Within transition-state theory on rev-vdW-DF2//r2SCAN+rVV10, the reaction O-H* + Ti(NMe2)4 → O-Ti(NMe2)3* + HNMe2 (Ti(NMe2)4 = tetrakis(dimethylamido)titanium) at a full inhibitor layer of acetic acid (bound by AcOH + OH* → C2H3O2* + H2O; 3.4 per nm²), less one molecule per cell, on amorphous SiO2 with 4.1 OH per nm² (1.45 nm² cell, gas at 10 Pa) (remark: not checked against measurements; from a constrained structure, not a true saddle; one patch of a glass that a learned potential made; the slab has a lower form; with estimated vibrations) is found to have a log10 k_fwd (k_fwd in s⁻¹, adsorbed reactant) at 250 °C of 10.1, a log10 of the back-reaction rate constant in s⁻¹ at 250 °C of 6.1 and a log10 of the probability of reaction per gas-surface collision at 250 °C of -3.0.